r2SCAN ΔSCF on r2SCAN+rVV10 geometries predicts that a C atom (bonded to 3 H and C; one of 4 alike) of intact adsorbed Hf(NEtMe)4 on clean (001)-oriented C54 TiSi₂ surface (coverage 0.64 per nm²) (remark: not checked against measurements; the thin slab distorts; the surface is metastable, as it has a lower form) has an initial-state part of the C 1s shift (relative to C bonded to 3 H and C in gaseous Hf(NEtMe)4, after adding the adsorbate-free surface's work function) of 0.82 eV.
r2SCAN ΔSCF on r2SCAN+rVV10 geometries gives a C atom (in C5H7O2; bonded to O and 2 C; one of 2 alike) of reacted acetylacetone (enol) (split into C5H7O2 (on Y) and H (on O)) on Y₂O₃(111) (bixbyite, hydroxylated, bridging OH: 3.1 nm⁻²) (coverage 0.52 per nm²) (remark: not checked against measurements; other products may be lower) an initial-state part of the C 1s shift (relative to C bonded to O and 2 C in gaseous Hacac, C-O 1.25 Å, C-C 1.43 to 1.50 Å) of -0.30 eV.